Q: What does ωB97M-V/SMD//B3LYP-D4 with 12 explicit outer waters give for the aqueous [Cr(C3H4N2)(H2O)5]³⁺ ion (octahedral, quartet, ligand bound by 1 ring N, protonated at ring N; ligand, in any protonation state: imidazole)?
A: The total intrinsic atomic orbital (IAO) charge on the outer waters is 0.90 e.

Task: estimate the ωB97M-V/SMD//B3LYP-D4 with 12 explicit outer waters result for aqueous [Ti(C6H4NO2)(OH)3(H2O)] (octahedral, singlet, ligand bound by 1 carboxyl O and 1 ring N; ligand, in any protonation state: picolinate).
Answer: total intrinsic atomic orbital (IAO) charge on the outer waters 0.08 e